{"compound": "AgCo", "space_group": "R-3m", "method": "PBE", "volume [Å³ per atom]": 14.6}
{"compound": "Al3C5Hf3", "space_group": "P6_3/mmc", "system": "biaxial ε∥ = +2%, (0001) plane", "method": "CHGNet 0.3.0 (machine-learned potential)", "volume [Å³ per atom]": 12.3}